According to LDA, FeMnNi (I4mm) (on the lattice of FePdNi) has a density of states N(E) averaged over approximately EF ± 0.2 eV of 1.616 states/eV per atom, an average vF of 1.881 10⁵ m/s, a spin polarisation near the Fermi level of 2.73 % and a maximum site-projected spin moment of 2.660 μB.
At the r2SCAN level, Hf2TiRh (P4/mmm, no. 123) (keeping the Hf2ZrRh lattice) shows a density of states N(E) averaged over approximately EF ± 0.2 eV of 1.155 states/eV per atom.
According to PBEsol, SrAuSb (P-6m2, no. 187) (uniaxially strained by +0.8% along [11-20]) has a density of states N(E) averaged over approximately EF ± 0.2 eV of 0.196 states/eV per atom, an E(ε) − E(0) of 0.489 meV per atom and a σ (uniaxial, tension positive) of 0.805 GPa.
According to PBEsol+SOC, NiCoSe2 (R-3m, no. 166) has a density of states N(E) averaged over approximately EF ± 0.2 eV of 0.942 states/eV per atom, a maximum site-projected spin moment of 0.542 μB and a max. abs. orbital moment on a single atom of 0.153 μB.
According to vdW-DF-C09, CaLa2Al2 (Cmmm, no. 65) has a density of states N(E) averaged over approximately EF ± 0.2 eV of 1.312 states/eV per atom.
According to r2SCAN, SiGe (P63/mmc, no. 194) has a density of states N(E) averaged over approximately EF ± 0.2 eV of 0.320 states/eV per atom, an average vF of 12.14 10⁵ m/s and an energy difference ΔE with respect to the zincblende phase of 454.1 meV per atom.
According to HLE17, SnSi4C3Ge2 (Cm, no. 8) has a density of states N(E) averaged over approximately EF ± 0.2 eV of 0.052 states/eV per atom.
According to HSE06, TiRhCu (C2/c, no. 15) has a density of states N(E) averaged over approximately EF ± 0.2 eV of 0.301 states/eV per atom, a Hill-averaged shear modulus GH of 52.51 GPa, a Young's modulus E in the Hill approximation of 144.1 GPa, a Poisson's ratio (Voigt–Reuss–Hill average) of 0.372, a longitudinal sound velocity vl (polycrystalline) of 5.481 km/s and a polycrystalline transverse sound velocity of 2.475 km/s.
According to BLYP, LuAgSn (P63mc, no. 186) (keeping the ScAgSn lattice) has a density of states N(E) averaged over approximately EF ± 0.2 eV of 0.158 states/eV per atom.
At the WC level, niobium arsenide (P4/nmm, no. 129) shows a density of states N(E) averaged over approximately EF ± 0.2 eV of 0.436 states/eV per atom and an average vF of 3.876 10⁵ m/s.
According to HISS, ZrNbSiC (P-6m2, no. 187) (keeping the ZrNbAlC lattice) has a density of states N(E) averaged over approximately EF ± 0.2 eV of 0.371 states/eV per atom.
According to LDA, Ta4Cr3 (P6/mmm, no. 191) (uniaxially strained by +2.4% along [0001]) has a density of states N(E) averaged over approximately EF ± 0.2 eV of 0.827 states/eV per atom.